hexagonal CaNi3Zn2 (P6/mmm, No. 191) / PET-OMat-S (machine-learned potential) / frequency of the lowest Γ-point optical mode (negative values denote imaginary frequencies) 58.67 1/cm
GeSi3 (Pmm2) / LDA / average volume per atom 20.1 Å^3/atom